Simulation summary

Crystal, Space group, Functional, Distance to the next valence band [eV]
Rb4K2SbAs, "P-6m2, #187", r²SCAN+rVV10, 0.00
AgGaI2Br2, P1, r²SCAN+rVV10, 0.06
Cs4Ca3H10 (cesium calcium hydride), "I4/mmm, #139", r²SCAN, 0.00
Cs3HoEr2Te6, C2/m, r²SCAN+rVV10, 0.00
DyCuW2O8 (dysprosium copper tungsten oxide), "P-1, #2", r²SCAN, 0.59
Rb3Na2CeF9, P-3m1, r²SCAN, 0.00
CsRhMo2O8 (cesium rhodium molybdenum oxide), "P-3m1, #164", r²SCAN, 0.13
RbTlIn2Br8, I-4, r²SCAN+rVV10, 0.11
HgScF5, Immm, r²SCAN+rVV10, 0.95
LiAlB14 (lithium aluminum boride), "Imma, #74", r²SCAN, 0.01
K2LiOCl, "P4/mmm, #123", r²SCAN, 0.00
C8H15ClFNO4, "P-1, #2", r²SCAN+rVV10, 0.00
CeHgBr6, P-31m, r²SCAN+rVV10, 0.00
Ca2PdSnO6 (calcium palladium tin oxide), "P2_1/c, #14", r²SCAN, 0.00
Y2AlF9 (yttrium aluminum fluoride), "P-3m1, #164", r²SCAN, 0.00
Sr3Te2Se, "Immm, #71", r²SCAN+rVV10, 0.03
Cd3UO6 (cadmium uranium oxide), "R-3, #148", r²SCAN, 0.00
RaTe3 (radium telluride), "P-42_1m, #113", r²SCAN+rVV10, 0.00
BaCaSi (barium calcium silicide), "Pnma, #62", r²SCAN, 0.04
AsS2, "P2_1, #4", r²SCAN+rVV10, 0.16
C26H32B2N2P2, "P-1, #2", r²SCAN+rVV10, 0.00
Sr2ZnO3 (strontium zinc oxide), "Immm, #71", r²SCAN, 0.94
C24H32N8O6S2, "P-1, #2", r²SCAN+rVV10, 0.05
Rb2PtSb2 (rubidium platinum antimonide), "Cmcm, #63", r²SCAN+rVV10, 0.04